DFT results

Cs₃Bi₂Ta₃O₁₂ [No. 12] / r2SCAN+rVV10 / shear modulus: 26 GPa / Young's modulus: 67 GPa
Sr₆PbGeO₂ [No. 225] / DFT-r2SCAN / formation energy: -1.6 eV/atom
HfV₄O₁₂ [No. 148] / DFT-r2SCAN / density: 3.46 g/cm³ / energy above competing phases: 27 meV/atom / cohesive energy: 6.19 eV/atom
Ag₅Ga₆O₁₂ [No. 59] / DFT-r2SCAN / density: 6.77 g/cm³ / energy above competing phases: 47 meV/atom / cohesive energy: 4.26 eV/atom / states at Fermi level: 0.31 per eV per atom
CsPrF₄ [No. 62] / r2SCAN+rVV10 (remark: 4f moments left out) / magnetic moment: 0.0 μB/atom
NiCu₂ZnSb₂ [No. 24] / r2SCAN+rVV10 / magnetic moment: 0.0 μB/atom
Ba₃PdNb₂O₉ [No. 164] / DFT-r2SCAN / bulk modulus: 147 GPa
BiInF₈ [No. 15] / HSE06+D3 / calculated band gap: 5.1 eV